| Formula | System | Theory | Remark | Thermochemical onset at 0 K [eV] |
|---|---|---|---|---|
| gas-phase dissociative ionization e⁻ + Sn(OH)(Me-amd) → Sn(Me-amd)⁺ + OH + 2 e⁻ | Me-amd: N,N'-dimethylacetamidinato | CCSD(T)//ωB97X-D3(BJ) | not checked against measurements | 9.62 |
| gas-phase dissociative electron attachment e⁻ + Hf(CF3)(NMe2)3 → Hf(NMe2)3 + CF3⁻ | - | PBE0-D3(BJ)//ωB97X-D3(BJ) | not checked against measurements | 2.07 |
| the gas-phase dissociative electron attachment e⁻ + Sn(dmae)2 → Sn(dmae)⁻ (rearranged) + dmae | dmae: 2-dimethylaminoethoxo | ωB97M-V//ωB97X-D3(BJ) | not checked against measurements | 3.78 |
| gas-phase dissociative electron attachment e⁻ + VH(NHMe)3 → VH(NHMe)2 + NHMe⁻ | - | CCSD(T)//ωB97X-D3(BJ) | not checked against measurements; some of this molecule's thresholds have a large triples correction | 2.96 |
| the gas-phase dissociative electron attachment e⁻ + ZnCpMe → ZnCp + CH3⁻ | - | CCSD(T)//ωB97X-D3(BJ) | not checked against measurements | 3.06 |
| gas-phase ion-pair formation e⁻ + SrCp2 → SrCp⁺ + Cp⁻ + e⁻ | - | CCSD(T)//ωB97X-D3(BJ) | not checked against measurements | 6.97 |
| gas-phase dissociative electron attachment e⁻ + Mg(EtCp)(OH) → Mg(OH)⁻ + EtCp | - | PBE0-D3(BJ)//ωB97X-D3(BJ) | not checked against measurements | 2.21 |
| gas-phase dissociative ionization e⁻ + ZrPh(OMe)3 → Zr(OMe)3⁺ + Ph + 2 e⁻ | - | r2SCAN-D4//ωB97X-D3(BJ) | not checked against measurements | 9.11 |
| gas-phase dissociative ionization e⁻ + Fe(CO)3(thf) → Fe(CO)2(thf) + CO⁺ + 2 e⁻ | thf: tetrahydrofuran | B2GP-PLYP-D3(BJ)//ωB97X-D3(BJ) | not checked against measurements; spin-contaminated | 15.86 |
| gas-phase dipolar dissociation PCl2(NiPr2) + e⁻ → PCl2⁻ + NiPr2⁺ (rearranged) + e⁻ | - | ωB97M-V//ωB97X-D3(BJ) | not checked against measurements | 6.11 |
| gas-phase dissociative ionization e⁻ + Si(GeH3)(NMe2)3 → Si(NMe2)3 + GeH3⁺ + 2 e⁻ | - | r2SCAN-D4//ωB97X-D3(BJ) | not checked against measurements | 11.12 |
| gas-phase dissociative electron attachment e⁻ + TiH(iPr)3 → TiH(iPr)2⁻ (rearranged) + iPr | - | B2GP-PLYP-D3(BJ)//ωB97X-D3(BJ) | not checked against measurements | 1.99 |
| gas-phase dissociative electron attachment e⁻ + MoCpCl2 → MoCl2 + Cp⁻ | - | CCSD(T)//ωB97X-D3(BJ) | not checked against measurements | 2.14 |
| gas-phase dissociative ionization e⁻ + MgCp(vinyl) → Mg(vinyl) + Cp⁺ + 2 e⁻ | - | ωB97M-V//ωB97X-D3(BJ) | not checked against measurements | 12.00 |
| gas-phase dissociative ionization e⁻ + Sc(OH)(OEt)2 → Sc(OH)(OEt) + OEt⁺ (rearranged) + 2 e⁻ | - | ωB97M-V//ωB97X-D3(BJ) | not checked against measurements | 11.11 |
| gas-phase ion-pair formation e⁻ + HfCl2(NEtMe) → HfCl2⁻ + NEtMe⁺ (rearranged) + e⁻ | - | CCSD(T)//ωB97X-D3(BJ) | not checked against measurements | 7.96 |
| gas-phase dissociative electron attachment e⁻ + PtCpMe3 → PtMe3 + Cp⁻ | - | r2SCAN-D4//ωB97X-D3(BJ) | not checked against measurements | 1.31 |
| gas-phase dissociative ionization e⁻ + Ru(vtms)(CO)4 → Ru(vtms)(CO)3 + CO⁺ + 2 e⁻ | vtms: vinyltrimethylsilane | r2SCAN-D4//ωB97X-D3(BJ) | not checked against measurements | 15.24 |
| the gas-phase dissociative ionization e⁻ + SbMe2(NEtMe) → SbMe2⁺ + NEtMe + 2 e⁻ | - | PBE0-D3(BJ)//ωB97X-D3(BJ) | not checked against measurements | 9.61 |
| the gas-phase dissociative electron attachment e⁻ + Mg(EtCp)F → MgF⁻ + EtCp | - | PBE0-D3(BJ)//ωB97X-D3(BJ) | not checked against measurements | 2.01 |
| gas-phase dissociative electron attachment e⁻ + GeMe2(tBu) → GeMe(tBu) + CH3⁻ | - | CCSD(T)//ωB97X-D3(BJ) | not checked against measurements | 2.09 |
| gas-phase ion-pair formation e⁻ + InCl2(NMe2) → InCl2⁻ + NMe2⁺ (rearranged) + e⁻ | - | r2SCAN-D4//ωB97X-D3(BJ) | not checked against measurements | 4.87 |
| gas-phase dissociative electron attachment e⁻ + Sc(OEt)3 → Sc(OEt)2 + OEt⁻ | - | PBE0-D3(BJ)//ωB97X-D3(BJ) | not checked against measurements | 3.17 |
| gas-phase dissociative ionization e⁻ + ScH(tBu)2 → Sc(tBu)2⁺ (rearranged) + H + 2 e⁻ | - | r2SCAN-D4//ωB97X-D3(BJ) | not checked against measurements | 7.89 |
| gas-phase ion-pair formation e⁻ + SnCl2(OMe2) → SnCl2⁻ + Me2O⁺ + e⁻ | - | CCSD(T)//ωB97X-D3(BJ) | not checked against measurements | 9.12 |
| the gas-phase dissociative electron attachment e⁻ + TeMe(OtBu) → Te(OtBu) + CH3⁻ | - | PBE0-D3(BJ)//ωB97X-D3(BJ) | not checked against measurements | 2.29 |
| gas-phase ion-pair formation e⁻ + InMe2(iPr-amd) → InMe2⁺ + iPr-amd⁻ + e⁻ | iPr-amd: N,N'-diisopropylacetamidinato | r2SCAN-D4//ωB97X-D3(BJ) | not checked against measurements | 7.62 |
| gas-phase dissociative ionization e⁻ + YH(NMe2)2 → YH(NMe2)⁺ + NMe2 + 2 e⁻ | - | PBE0-D3(BJ)//ωB97X-D3(BJ) | not checked against measurements | 9.12 |
| gas-phase ion-pair formation e⁻ + AlMe2(OSiMe3) → AlMe2⁺ + OSiMe3⁻ + e⁻ | - | CCSD(T)//ωB97X-D3(BJ) | not checked against measurements | 9.12 |
| gas-phase dissociative ionization e⁻ + Se(NEtMe)2 → Se(NEtMe) + NEtMe⁺ (rearranged) + 2 e⁻ | - | CCSD(T)//ωB97X-D3(BJ) | not checked against measurements | 7.09 |
| the gas-phase dissociative ionization e⁻ + CrO2(NMe2)2 → CrO(NMe2)2 + O⁺ + 2 e⁻ | - | PBE0-D3(BJ)//ωB97X-D3(BJ) | not checked against measurements; the double hybrid and the other functionals disagree | 18.52 |
| gas-phase electron-impact dissociative ionization Mn(NH2)(CO)3 + e⁻ → NH2⁺ + Mn(CO)3 + 2e⁻ | - | B2GP-PLYP-D3(BJ)//ωB97X-D3(BJ) | not checked against measurements; the double hybrid and the other functionals disagree; spin-contaminated | 15.36 |